Simulation summary

compound  space group  system  method  H₂ release energy [eV per molecule]  mass loss as H₂ in the first decomposition step [%]
RaRb₃H₅  No. 164  species: H2  r2SCAN meta-GGA  1.03  0.62